Calculated properties

Crystal & System & Functional & Remark & Result \\
\hline
the gas-phase ion-pair formation e⁻ + RhF5 → RhF4⁺ + F⁻ + e⁻ & - & PBE0-D3(BJ)//ωB97X-D3(BJ) & not checked against measurements; a ground state's spin is unsure & 0 K thermochemical threshold energy 10.64 eV \\
Ir(111), with a quarter layer of O in fcc hollows (2×2) & C atom (bonded to 3 H and N; one of 2 alike) of intact adsorbed HNMe2, coverage 0.98 per nm² & PBEsol ΔSCF on r²SCAN+rVV10 geometries & not checked against measurements & core-level C 1s binding-energy shift (relative to C bonded to 3 H and N in gaseous HNMe2, after adding the adsorbate-free surface's work function) -0.48 eV \\
SiO2 on the polar faces of 4H-SiC & Si atom (bonded to 4 O at 1.59 to 1.62 Å; 4.5 Å into the amorphous SiO2 from the interface at the Si face (0001) of 4H-SiC) in a stack & HSE06 & one small model of the interface & ground-state intrinsic atomic orbital (IAO) charge on the silicon atom 1.83 e \\
clean TiN(100) & C atom (bonded to 3 H and Al, and to Ti of the surface) of intact adsorbed AlMe2Cl, surface coverage 0.86 nm⁻² & PBEsol ΔSCF on r²SCAN+rVV10 geometries & not checked against measurements & C 1s binding energy plus the adsorbate-free surface's work function, minus the 1s binding energy of C bonded to 3 H and Al in gaseous AlMe2Cl -2.68 eV \\